Calculated properties

When PdBaBr6 (P312) is calculated with rev-vdW-DF2, the formation energy is -0.90 eV per atom.